the aqueous oxidation of the Ge-H bond of GeH(GeH3)2-H (a cluster model of germanium) by ClO⁻, 3 further explicit waters, etchant at 1 mol/L, one-step oxidation / PBE0-D3(BJ)/SMD//B3LYP-D4 (remark: this method missed its lab check; B3LYP-D4 and ωB97M-V disagree, so the saddle may be misplaced; ωB97M-V's barriers for Ge and SiGe are far above those from measured etch rates) / effective activation Gibbs energy at 25 °C (maximum rise above the lowest preceding minimum, reactants included): 101.3 kJ/mol / log10 of the reaction rate per bond in 1/s from the Eyring equation at 25 °C with 1 M etchant: -4.9
HF-aided attack of water that breaks the Ge–Ge bond of the Ge cluster model Ge(GeH₃)(OH)₂-GeH₃ in the aqueous phase, 3 further explicit waters, etchant at 1 mol/L, direct path with no adduct / LC-ωPBE-D3(BJ)/SMD//B3LYP-D4 (remark: this method missed its lab check; ωB97M-V's barriers for Ge and SiGe are far above those from measured etch rates) / effective activation Gibbs energy at 25 °C (maximum rise above the lowest preceding minimum, reactants included): 160.6 kJ/mol / log10 of the reaction rate per bond in 1/s from the Eyring equation at 25 °C with 1 M etchant: -15.3
the aqueous cleavage of the Si-H bond of SiF3-H by HF, 3 further explicit waters, etchant at 1 mol/L, associative path / ωB97M-V/C-PCM//B3LYP-D4 (remark: this method missed its lab check) / effective activation Gibbs energy at 25 °C (maximum rise above the lowest preceding minimum, reactants included): 60.7 kJ/mol / log10 of the reaction rate per bond in 1/s from the Eyring equation at 25 °C with 1 M etchant: 2.2
wet-etch step in which aqueous OH⁻ cleaves the Si-Si dimer bond of SiH-Si on the H-capped nine-atom Si(100) cage representing silicon, 3 further explicit waters, etchant at 1 mol/L, an alternative to the lowest path found, direct path with no adduct / ωB97M-V/C-PCM//B3LYP-D4 (remark: this method missed its lab check) / effective activation Gibbs energy at 25 °C (maximum rise above the lowest preceding minimum, reactants included): 53.7 kJ/mol
breaking of the Si-N bond in a cluster model of SiCN, Si(OH)₃-NHCH₃, on reaction with H₃PO₄ in the aqueous phase, 3 further explicit waters, etchant at 1 mol/L, associative path / LC-ωPBE-D3(BJ)/SMD//B3LYP-D4 (remark: this method missed its lab check; ωB97M-V's Si-N barriers are far below those from measured etch rates) / effective activation Gibbs energy at 25 °C (maximum rise above the lowest preceding minimum, reactants included): 34.0 kJ/mol / log10 of the reaction rate per bond in 1/s from the Eyring equation at 25 °C with 1 M etchant: 6.8
H₂F₃⁻ attack on a Si(OH)₂F-OSi(OH)₃ cluster representing SiO₂ with Si–O bond rupture in aqueous medium, 3 further explicit waters, etchant at 1 mol/L, associative path / ωB97M-V/SMD//B3LYP-D4 (remark: this method missed its lab check) / effective activation Gibbs energy at 25 °C (maximum rise above the lowest preceding minimum, reactants included): 21.6 kJ/mol / log10 of the reaction rate per bond in 1/s from the Eyring equation at 25 °C with 1 M etchant: 9.0 / Eyring log(k_2/M⁻¹ s⁻¹) per bond at 25 °C and infinite dilution: 9.3
Si–Si bond cleavage in the silicon cluster model Si(OH)₃-SiH₃ by HF₂⁻ in the presence of NH₄⁺ in aqueous solution, 3 further explicit waters, etchant at 1 mol/L, its parts already together, associative path / LC-ωPBE-D3(BJ)/SMD//B3LYP-D4 (remark: this method missed its lab check) / effective activation Gibbs energy at 25 °C (maximum rise above the lowest preceding minimum, reactants included): 99.4 kJ/mol / log10 of the pseudo-first-order Eyring rate constant per bond in s⁻¹ at 25 °C and 1 mol/L preassociated etchant: -4.6
the aqueous oxidation of the Si-Si bond of Si(OH)3-SiH3 (a cluster model of silicon) by H2O2, no further explicit waters, etchant at 1 mol/L, an alternative to the lowest path found, one-step oxidation / LC-ωPBE-D3(BJ)/SMD//B3LYP-D4 (remark: this method missed its lab check; a closed shell was kept, though an open one is lower) / effective activation Gibbs energy at 25 °C (maximum rise above the lowest preceding minimum, reactants included): 186.5 kJ/mol
reaction Ge(GeH₃)₃-GeH₃ + HF₂⁻ (Ge-Ge cleavage, aqueous, Ge cluster model), 3 further explicit waters, etchant at 1 mol/L, direct path with no adduct / PBE0-D3(BJ)/SMD//B3LYP-D4 (remark: this method missed its lab check; ωB97M-V's barriers for Ge and SiGe are far above those from measured etch rates) / effective activation Gibbs energy at 25 °C (maximum rise above the lowest preceding minimum, reactants included): 176.1 kJ/mol / log10 of the reaction rate per bond in 1/s from the Eyring equation at 25 °C with 1 M etchant: -18.1
rupture of the Si–N linkage of SiF₃–N(SiH₃)₂ (a molecular model of silicon nitride) by HF and H₃O⁺ acting together in water, 3 further explicit waters, etchant at 1 mol/L, its parts already together, an alternative to the lowest path found, associative path / PBE0-D3(BJ)/SMD//B3LYP-D4 (remark: this method missed its lab check; ωB97M-V's Si-N barriers are far below those from measured etch rates) / effective activation Gibbs energy at 25 °C (maximum rise above the lowest preceding minimum, reactants included): 53.9 kJ/mol
Si–O bond scission in SiF₃-OSiF₃, a molecular model of SiO₂, via acidic hydrolysis with H₃O⁺ in water, 3 further explicit waters, etchant at 1 mol/L, an alternative to the lowest path found, associative path / r²SCAN-D4/SMD//B3LYP-D4 (remark: this method missed its lab check; the vibrations don't confirm a saddle; probably too high, as the hydronium must stay beside the bond) / effective activation Gibbs energy at 25 °C (maximum rise above the lowest preceding minimum, reactants included): 59.1 kJ/mol
H₃O⁺-assisted cleavage of the Ti–N bond in TiF₃-NH₂ (a model cluster for the oxidized titanium nitride surface) by HF in water, 3 further explicit waters, etchant at 1 mol/L, its parts already together, a path on which the metal first binds the new group / r²SCAN-D4/SMD//B3LYP-D4 (remark: this method missed its lab check; the metal has fewer neighbors than in many solids, so may react far more easily than its film; the metal may hold too few waters; ωB97M-V's barriers on metals are below measured ones) / effective activation Gibbs energy at 25 °C (maximum rise above the lowest preceding minimum, reactants included): 59.3 kJ/mol / log10 of the pseudo-first-order Eyring rate constant per bond in s⁻¹ at 25 °C and 1 mol/L preassociated etchant: 2.4